Simulation summary

r²SCAN predicts that cubic SrAg3Pd4O12 in Im-3 has an enthalpy of formation of -0.7 eV/atom.